First-principles data

[rMS-RPBEl] Ga3AlP2Sb2 (P3m1, No. 156) (remark: doubtful: it includes the strain energy of another functional's geometry): heat of formation = -0.19 eV/atom
[MACE-MPA-0 (machine-learned potential)] Y3Ni7Ge4 (C2/m, No. 12), neutral yttrium vacancy (V_Y) (site 2 of 2), 28 atoms per supercell, pure elements as reference: defect formation energy = 3.73 eV
[DFT-LDA] WCrFe (Imma), Nb substituting for W, 1 in 12: DOS within ~0.4 eV of EF = 1.222 states/eV per atom
[HISS+SOC] CdHg2S3 (Cmc2_1, No. 36), (100) slab, 12.4 Å thin film: calculated direct gap Eg,dir = 2.377 eV
[r2SCAN+D3(BJ)] Cs2PoAt6 (Fm-3m, No. 225), (111) slab, 13.8 Å thin film: ionization energy = 5.63 eV
[DFT (PBEsol)] Fe3CoNi6 (P2_1/m, No. 11), (010) slab, 4.0 Å thin film: work function φ = 5.07 eV
[HSE06 hybrid DFT] Ag5Sn (C2/m, No. 12), (010) slab, 8.8 Å thin film (remark: doubtful: it includes the strain energy of another functional's geometry): surface energy per unit area = 0.81 J/m2
[SCAN+rVV10] SrPtAgGa2 (Cmme, No. 67): DOS within ~0.4 eV of EF = 0.488 states/eV per atom
[DFT (PBEsol)] MnVP2O8F2 (P-1, No. 2), neutral oxygen vacancy (Vac_O) (site 1 of 4), supercell size: 28 atoms: total magnetic moment per cell = 10 μB, largest local spin magnetic moment μ_spin = 3.634 μB
[PET-MAD-S 1.6 (machine-learned potential)] Hf2Ag7Au (Amm2): frequency of the highest optical mode at Γ in the computed cell = 168.7 cm⁻¹, HfAu4–HfAg4 mixing energy (I4/mmm endmembers as reference) = 14.33 meV/atom
[DFT (PBEsol)] BaIrP (P2_13, No. 198), sulfur substitutional on phosphorus (S_P), 1 out of 8: DOS within ~0.4 eV of EF = 0.268 states/eV per atom
[rev-vdW-DF2] Hf6AlAs2 (P-62m, No. 189), (10-10) slab, 18.8 Å thin film: DOS within ~0.2 eV of EF = 0.690 states/eV per atom